Computed values

Within PBEsol, the band of the C-C stretch of CH3 bonded to C (the lower in wavenumber of 2 such; one mode per cell) at the reacting site after the step O-H* + Ru(EtCp)(dmpd) → O-Ru(dmpd)* + EtCpH (dmpd = 2,4-dimethylpentadienyl) on hydroxylated (101) face of α-cristobalite SiO₂ with 4.9 OH nm⁻² present as single silanols (1.6 nm² per periodic cell) (remark: such values missed their lab check in r2SCAN+rVV10; the product may have lower forms) is found to have a harmonic wavenumber of 868 cm-1.